DFT results

Cd2HgZn2Te5 [#160]; DFT (PBEsol) (remark: doubtful: the gap is so narrow that the bands may be inverted); conduction-band effective mass 0.03 m_e
Ga5Al2As4P3 [#160]; r2SCAN meta-GGA; conduction-band effective mass 0.19 m_e
delafossite silver indium oxide, ε_biax = -3% in the (11-20) plane, all other strains zero; DFT (PBEsol); conduction-band effective mass 0.35 m_e
spinel CdAl2O4 [Fd-3m], at 4 GPa; WC+SOC; conduction-band effective mass 0.31 m_e
Pb2TiSnO6 [#123]; TPSS (remark: doubtful); conduction-band effective mass 0.72 m_e
Cs6TeSO8F2 [#216]; HSE06 hybrid DFT; conduction-band effective mass 0.75 m_e
CsLuCl2Br2 [#160]; r²SCAN+rVV10 (remark: doubtful); conduction-band effective mass 1.76 m_e
M'-type lutetium tantalate, ε_biax = -1.5% in the (010) plane; DFT (PBEsol); conduction-band effective mass 1.76 m_e
MgVSe2 [C2/m]; MS-PBEl; conduction-band effective mass 1.02 m_e
SnGeSi6 [#82]; r2SCAN meta-GGA; conduction-band effective mass 0.27 m_e
cubic BaZrO3 [Pm-3m]; r2SCAN meta-GGA; conduction-band effective mass 0.52 m_e
Ti3Pt2NiSi3 [#156], +2% axial strain in the [11-20] direction; DFT (PBEsol) (remark: doubtful); conduction-band effective mass 2.04 m_e
Mg2SbN3 [C2/c]; r2SCAN meta-GGA; conduction-band effective mass 0.23 m_e
SbSe2 [#12], ε_biax = -2% in the (001) plane; r²SCAN+D3(BJ); conduction-band effective mass 0.28 m_e
AsOF [Cc]; HSE06+D3; conduction-band effective mass 0.84 m_e
K3NbO2SeS [#36]; DFT (PBEsol); conduction-band effective mass 1.10 m_e
Sc3Ag3Te2Se4 [#12]; DFT (PBEsol) (remark: doubtful: the gap is so narrow that the bands may be inverted); conduction-band effective mass 0.44 m_e
ScWN3 [#12], using the YWN3 cell parameters; r2SCAN meta-GGA; conduction-band effective mass 0.46 m_e
C6H2B2Cl2Se4 [#2], ε_biax = -3% in the (001) plane, all other strains zero; DFT-LDA (remark: doubtful); conduction-band effective mass 1.25 m_e
C16H16N2Se4 [#2], using the C16H16N2S4 cell parameters; HSE06+D3(BJ) (remark: doubtful); conduction-band effective mass 1.52 m_e
lithium orthoantimonate [#139]; DFT (PBEsol); conduction-band effective mass 0.58 m_e
C16H22O8 [#2], external pressure of 3 GPa; HSE06+D3(BJ) (remark: doubtful); conduction-band effective mass 7.04 m_e
LiVRuSi [#216]; HSE06 hybrid DFT; conduction-band effective mass 0.62 m_e
thallium nitrite [#152], ε_biax = -2.4% in the (0001) plane; r2SCAN meta-GGA; conduction-band effective mass 0.95 m_e
Li3CuI4 [#38]; DFT (PBEsol); conduction-band effective mass 0.26 m_e
Ca4H6BrCl [#12], uniaxial ε_[010] = +3%, ε⊥ = 0; AM05 (remark: doubtful); conduction-band effective mass 0.70 m_e
calcium hafnate [#148]; DFT (PBEsol); conduction-band effective mass 0.49 m_e
BaPbSc4O8 [#6]; r2SCAN meta-GGA; conduction-band effective mass 1.75 m_e
LT-TiPtGe, ε_biax = +2.4% in the (110) plane; TASK (remark: doubtful); conduction-band effective mass 0.55 m_e
C2HgN2 [#122], external pressure of 4 GPa; rev-vdW-DF2; conduction-band effective mass 1.10 m_e
C14H12F12I2N2 [P-1]; rVV10 (remark: doubtful); conduction-band effective mass 6.48 m_e
Ba2MnS3 [Pnma], on the lattice of Ba2ZnS3; r²SCAN+rVV10 (remark: doubtful); conduction-band effective mass 1.26 m_e